DFT results

## AlNb2 (I4/mmm)
DFT-r2SCAN results
volume: 17.4 Å³ per atom